Calculated properties

- Y₂OS₂ (#72): mBEEF electron effective mass 0.45 m_e
- CuBiHfS4 (Imma): DFT-PBEsol (remark: doubtful: the gap is so narrow that the bands may be inverted) electron effective mass 0.30 m_e
- CsKPb₂O₃ (#5): r2SCAN+rVV10 electron effective mass 0.52 m_e
- ZnInAlSe₄ (#82): DFT-PBEsol electron effective mass 0.15 m_e
- KCuS (P-6m2): DFT-PBEsol electron effective mass 0.14 m_e
- Li3Y2ScS3Te3 (P31m): HLE16 (remark: doubtful) electron effective mass 3.87 m_e
- KAgSiF₆ (#149): DFT-r2SCAN electron effective mass 0.70 m_e
- Al₄As₃Sb (#38): DFT-r2SCAN (remark: doubtful) electron effective mass 0.21 m_e
- BaSn₂F₆ (#71): OFR2 electron effective mass 0.81 m_e
- YSc₄InN₆ (#164): DFT (LDA) (remark: doubtful: the gap is so narrow that the bands may be inverted) electron effective mass 0.30 m_e
- GaSc2AlN4 (Cm): DFT-r2SCAN electron effective mass 0.43 m_e
- SnSi₅C₆ (#157): DFT-PBEsol electron effective mass 0.39 m_e
- MgZn₅O₆ (#164): WC electron effective mass 0.21 m_e
- Li2SrPbAs2 (P-3m1): DFT-PBEsol (remark: doubtful) electron effective mass 0.12 m_e
- NbGaF₆ (#149): DFT-r2SCAN (remark: doubtful: it relaxed to a cell whose proportions differ from the given one's by over 8%) electron effective mass 5.27 m_e
- Na₂HgS₂ (#139): DFT-PBEsol electron effective mass 0.35 m_e
- MgCdAl4O8 (F-43m): DFT-PBEsol electron effective mass 0.34 m_e
- Sn₂Ge₂Se₃Te (#6): DFT (LDA) electron effective mass 0.35 m_e
- BaPdS2O6 (C2/c): DFT-r2SCAN (remark: doubtful) electron effective mass 2.79 m_e
- IrTeCl (#156): DFT (LDA) electron effective mass 0.91 m_e
- Sc₂InYN₄ (#99): DFT-r2SCAN electron effective mass 0.31 m_e
- Sr3CaS2O2 (P4/mmm): DFT-r2SCAN electron effective mass 0.43 m_e
- MgHgZn₂S₄ (#115): DFT-r2SCAN electron effective mass 0.20 m_e
- MgAg₂GeO₄ (#82): DFT-r2SCAN electron effective mass 0.30 m_e